Simulation summary

PBEsol ΔSCF on r2SCAN+rVV10 geometries predicts that a Cl atom (bonded to 2 Zn of the surface; Cl-surface Zn 2.20 to 2.52 Å) of the adsorbed product of the step TiCl3* → TiCl2* + Cl* (earlier: TiCl4 dissociates at its bond to Cl) on ZnO(10-10) (wurtzite, clean surface) (coverage 0.75 × 10¹⁴ cm⁻²) (remark: its lab check passed, but had no case like this; the product may have lower forms) has a core-level Cl 2p3/2 binding energy (from the vacuum level of the adsorbate-free surface, calibrated to one measured line) of 203.92 eV.
r2SCAN ΔSCF on r2SCAN+rVV10 geometries predicts that a Cl atom (bonded to Ge, and to Hf of the surface) of intact adsorbed GeCl4 on amorphous HfO2 with a surface OH density of 6.7 nm⁻² (coverage 0.84 × 10¹⁴ cm⁻²) (remark: its lab check passed, but had no case like this; one small patch, and a learned potential made the glass; at best metastable, as a reacted form is lower) has a core-level Cl 2p3/2 binding energy (from the vacuum level of the adsorbate-free surface, calibrated to one measured line) of 203.10 eV.
r2SCAN ΔSCF on r2SCAN+rVV10 geometries gives a Cl atom (in Cl3Si; bonded to Si; one of 3 alike) of reacted SiCl4 (split into Cl3Si (on O) and Cl (with no bond to the surface)) on amorphous Ta2O5 with a surface OH density of 4.7 nm⁻² (coverage 0.79 × 10¹⁴ cm⁻²) (remark: its lab check passed, but had no case like this; one small patch, and a learned potential made the glass; the surface is metastable, as it has a lower form; other products may be lower) a core-level Cl 2p3/2 binding energy (from the vacuum level of the adsorbate-free surface, calibrated to one measured line) of 204.28 eV.
r2SCAN ΔSCF on r2SCAN+rVV10 geometries gives a Cl atom (bonded to Zr, and to Al of the surface; one of 2 alike) of intact adsorbed ZrCl4 on F-covered AlN(0001) (3 F per 4 topmost Al) (coverage 1.00 × 10¹⁴ cm⁻²) (remark: its lab check passed, but had no case like this; the slab has an unscreened polarization field; the slab's own field lowers the top's lines by roughly 0.55 eV against the substrate's; a bond of the surface opens) a core-level Cl 2p3/2 binding energy (from the vacuum level of the adsorbate-free surface, calibrated to one measured line) of 205.58 eV.
RPBE ΔSCF on r2SCAN+rVV10 geometries gives a Cl atom (in BCl2; bonded to B, and to Pt of the surface) of the adsorbed product of the step BCl3 → BCl2* + Cl* on clean Pt(111) (coverage 0.94 × 10¹⁴ cm⁻²) (remark: its lab check passed, but had no case like this; the program warned about the relaxation's electronic state; the product may have lower forms) a core-level Cl 2p3/2 binding energy (from the Fermi level, calibrated to one measured line) of 198.56 eV.
r2SCAN ΔSCF on r2SCAN+rVV10 geometries gives a Cl atom (in AlCl2; bonded to Al; one of 2 alike) of reacted AlMeCl2 (split into AlCl2 (on Co) and CH3 (on Si)) on adsorbate-free CoSi2(111) cut to expose an intact Si-Co-Si sandwich layer (coverage 0.91 × 10¹⁴ cm⁻²) (remark: its lab check passed, but had no case like this; other products may be lower) a core-level Cl 2p3/2 binding energy (from the Fermi level, calibrated to one measured line) of 198.24 eV.
PBEsol ΔSCF on r2SCAN+rVV10 geometries gives a surface Cl atom (bonded to Si; 1.2 Å below the adsorbate-free surface's top heavy atom) beside intact adsorbed pyridine on Si0.5Ge0.5(100)-2×1 with 1 ML of Cl (one on every dimer atom) (coverage 0.82 × 10¹⁴ cm⁻²) (remark: one random arrangement of the alloy; a bond of the surface opens) a core-level Cl 2p3/2 binding energy (from the vacuum level of the adsorbate-free surface, calibrated to one measured line) of 203.54 eV.
RPBE ΔSCF on r2SCAN+rVV10 geometries gives a Cl atom (bonded to Si of the surface) of reacted NbCl5 (split into Cl3Nb (on Ni and Si), Cl (on Si) and Cl (on Ni and Si)) on pristine (010) facet of Pnma NiSi (smallest lattice constant b) (coverage 0.89 × 10¹⁴ cm⁻²) (remark: its lab check passed, but had no case like this; the thin slab distorts; the surface is metastable, as it has a lower form; other products may be lower) a core-level Cl 2p3/2 binding energy (from the Fermi level, calibrated to one measured line) of 198.35 eV.
r2SCAN ΔSCF on r2SCAN+rVV10 geometries gives a Cl atom (no bond to the surface; accepting 3 H bonds from N) of reacted HCl (split into Cl (with no bond to the surface) and H (on N)) on TiN(111), with a full layer of NH in the places of the next N (coverage 1.08 per nm²) (remark: its lab check passed, but had no case like this; an idealized termination; other products may be lower) a core-level Cl 2p3/2 binding energy (from the Fermi level, calibrated to one measured line) of 197.02 eV.
r2SCAN ΔSCF on r2SCAN+rVV10 geometries gives a Cl atom (bonded to Si) of intact adsorbed SiCl4 on clean W(110) (coverage 0.88 × 10¹⁴ cm⁻²) (remark: its lab check passed, but had no case like this; at best metastable, as a reacted form is lower; a charge-transfer final state, so the main line may lie higher) a core-level Cl 2p3/2 binding energy (from the Fermi level, calibrated to one measured line) of 200.77 eV.
HSE06 ΔSCF on r2SCAN+rVV10 geometries predicts that a Cl atom (bonded to Mo; one of 2 alike) of intact adsorbed MoO2Cl2 on bare zinc-blende ZnS(110) (coverage 0.82 × 10¹⁴ cm⁻²) (remark: its lab check passed, but had no case like this; less sure, as electrons probably drifted into a level that the hole pulls down) has a core-level Cl 2p3/2 binding energy (from the vacuum level of the adsorbate-free surface, calibrated to one measured line) of 204.44 eV.
HSE06 ΔSCF on r2SCAN+rVV10 geometries gives a Cl atom (bonded to C of the surface) of reacted SiCl4 (split into Cl3Si (on O) and CH3Cl (with CH3 from the slab, with no bond to the surface)) on α-cristobalite SiO2(101) with a surface OCH3 density of 4.9 nm⁻² (coverage 0.61 × 10¹⁴ cm⁻²) (remark: its lab check passed, but had no case like this; other products may be lower) a core-level Cl 2p3/2 binding energy (from the vacuum level of the adsorbate-free surface, calibrated to one measured line) of 204.54 eV.
PBEsol ΔSCF on r2SCAN+rVV10 geometries predicts that a Cl atom (in Cl2Si; bonded to Si; one of 2 alike) of the adsorbed product of the step SiCl3* → SiCl2* + Cl* (earlier: Si2Cl6 dissociates at its bond to SiCl3; SiCl3 = trichlorosilyl) on bare Ge(100), with buckled dimers (p(2×2)) (coverage 0.78 per nm²) (remark: its lab check passed, but had no case like this; the product may have lower forms) has a core-level Cl 2p3/2 binding energy (from the vacuum level of the adsorbate-free surface, calibrated to one measured line) of 203.86 eV.
r2SCAN ΔSCF on r2SCAN+rVV10 geometries predicts that a Cl atom (bonded to Mo, and to Y of the surface; Cl-Mo 2.67 Å, Cl-surface Y 2.77 Å) of intact adsorbed MoO2Cl2 on bare bixbyite Y2O3(111) (coverage 0.52 per nm²) (remark: its lab check passed, but had no case like this; partly dissociated, with a bond stretched by over 18%; at best metastable, as a reacted form is lower) has a core-level Cl 2p3/2 binding energy (from the vacuum level of the adsorbate-free surface, calibrated to one measured line) of 203.44 eV.
RPBE ΔSCF on r2SCAN+rVV10 geometries gives a Cl atom (in Cl4W; bonded to W; one of 2 alike) of the adsorbed product of the step WCl5 → WCl4* + Cl* on clean Al(111) (coverage 0.91 × 10¹⁴ cm⁻²) (remark: its lab check passed, but had no case like this; the product may have lower forms) a core-level Cl 2p3/2 binding energy (from the Fermi level, calibrated to one measured line) of 198.24 eV.
HSE06 ΔSCF on r2SCAN+rVV10 geometries gives a surface Cl atom (with no bond; accepting an H bond from N; 1.0 Å below the adsorbate-free surface's top heavy atom) beside reacted tBuNH2 (bonded to the surface, from which Cl came loose) on 2×1-reconstructed Si(100) slab with both atoms of every dimer singly Cl-terminated (coverage 0.85 × 10¹⁴ cm⁻²) (remark: other products may be lower) a core-level Cl 2p3/2 binding energy (from the vacuum level of the adsorbate-free surface, calibrated to one measured line) of 202.94 eV.
RPBE ΔSCF on r2SCAN+rVV10 geometries gives a Cl atom (bonded to W, and to Rh of the surface; one of 2 alike) of intact adsorbed WCl6 on clean Rh(111) (coverage 1.01 × 10¹⁴ cm⁻²) (remark: its lab check passed, but had no case like this; at best metastable, as a reacted form is lower) a core-level Cl 2p3/2 binding energy (from the Fermi level, calibrated to one measured line) of 198.58 eV.
PBEsol ΔSCF on r2SCAN+rVV10 geometries gives a Cl atom (in CH3AlCl2; bonded to Al, and to Ti of the surface; one of 2 alike) of reacted AlMeCl2 (inserted into a surface bond) on clean C54-TiSi2(001) (coverage 0.64 × 10¹⁴ cm⁻²) (remark: its lab check passed, but had no case like this; the thin slab distorts; the surface is metastable, as it has a lower form; other products may be lower) a core-level Cl 2p3/2 binding energy (from the Fermi level, calibrated to one measured line) of 199.21 eV.
r2SCAN ΔSCF on r2SCAN+rVV10 geometries gives a Cl atom (in Cl5Si2; bonded to Si, and to Cu of the surface; Cl-Si 2.17 Å, Cl-surface Cu 2.55 Å) of reacted Si2Cl6 (split into Cl5Si2 (on Cu) and Cl (on Cu)) on clean Cu(100) (coverage 0.99 × 10¹⁴ cm⁻²) (remark: its lab check passed, but had no case like this; other products may be lower) a core-level Cl 2p3/2 binding energy (from the Fermi level, calibrated to one measured line) of 199.17 eV.
HSE06 ΔSCF on r2SCAN+rVV10 geometries predicts that a Cl atom (in BCl; bonded to B) of the adsorbed product of the step O-H* + O-BCl2* → (O)2BCl* + HCl (earlier: BCl3 binds at O-H and loses Cl as HCl) on amorphous InGaZnO4 with 6.9 OH per nm² (coverage 0.86 per nm²) (remark: its lab check passed, but had no case like this; one small patch, and a learned potential made the glass; the surface is metastable, as it has a lower form; the product may have lower forms) has a core-level Cl 2p3/2 binding energy (from the vacuum level of the adsorbate-free surface, calibrated to one measured line) of 204.08 eV.
PBEsol ΔSCF on r2SCAN+rVV10 geometries gives a Cl atom (bonded to Si, and to Mg of the surface; Cl-Si 2.29 Å, Cl-surface Mg 2.49 Å; one of 2 alike) of intact adsorbed SiHCl3 on bare, unpassivated (100) MgO (coverage 0.71 × 10¹⁴ cm⁻²) (remark: its lab check passed, but had no case like this; a bond of the surface opens) a core-level Cl 2p3/2 binding energy (from the vacuum level of the adsorbate-free surface, calibrated to one measured line) of 203.23 eV.
RPBE ΔSCF on r2SCAN+rVV10 geometries gives a Cl atom (bonded to Mo, and to Ta of the surface; Cl-Mo 2.42 Å, Cl-surface Ta 2.40 Å) of intact adsorbed MoOCl4 on bare cubic TaN(100), distorted (coverage 0.65 per nm²) (remark: its lab check passed, but had no case like this; the thin slab distorts; the surface is metastable, as it has a lower form; partly dissociated, with a bond stretched by over 18%; the slab is probably too thin, so it may be 0.4 eV off; at best metastable, as a reacted form is lower) a core-level Cl 2p3/2 binding energy (from the Fermi level, calibrated to one measured line) of 199.36 eV.
r2SCAN ΔSCF on r2SCAN+rVV10 geometries predicts that a Cl atom (in Cl3Ti; bonded to Ti) of the adsorbed product of the step TiCl4 → TiCl3* + Cl* on clean Ir(111) (coverage 0.98 × 10¹⁴ cm⁻²) (remark: its lab check passed, but had no case like this; the product may have lower forms) has a core-level Cl 2p3/2 binding energy (from the Fermi level, calibrated to one measured line) of 198.11 eV.
PBEsol ΔSCF on r2SCAN+rVV10 geometries gives a Cl atom (in Cl3Hf; bonded to Hf, and to Ga of the surface; one of 2 alike) of reacted HfCl4 (split into Cl3Hf (on Ga and O) and Cl (on Ga)) on adsorbate-free β-Ga2O3(010) (coverage 0.73 × 10¹⁴ cm⁻²) (remark: its lab check passed, but had no case like this; the surface is metastable, as it has a lower form; other products may be lower) a core-level Cl 2p3/2 binding energy (from the vacuum level of the adsorbate-free surface, calibrated to one measured line) of 204.71 eV.
r2SCAN ΔSCF on r2SCAN+rVV10 geometries gives a Cl atom (in Cl4Ta; bonded to Ta, and to Zr of the surface; accepting an H bond from O; Cl-Ta 2.47 Å, Cl-surface Zr 2.68 Å) of the adsorbed product of the step O-H* + TaCl5 → O-TaCl4* + HCl on hydroxylated monoclinic ZrO2(-111) surface (4.5 bridging OH/nm²) (coverage 0.75 × 10¹⁴ cm⁻²) (remark: its lab check passed, but had no case like this; the product may have lower forms) a core-level Cl 2p3/2 binding energy (from the vacuum level of the adsorbate-free surface, calibrated to one measured line) of 203.68 eV.
PBEsol ΔSCF on r2SCAN+rVV10 geometries predicts that a Cl atom (bonded to Al of the surface; accepting 2 H bonds from O) of reacted SiH2Cl2 (split into ClH2Si (on O) and Cl (on Al)) on hydroxyl-terminated alpha-Al2O3(1-102) with 4.1 terminal and 4.1 bridging OH groups per square nanometer (coverage 0.82 × 10¹⁴ cm⁻²) (remark: its lab check passed, but had no case like this; other products may be lower) has a core-level Cl 2p3/2 binding energy (from the vacuum level of the adsorbate-free surface, calibrated to one measured line) of 203.90 eV.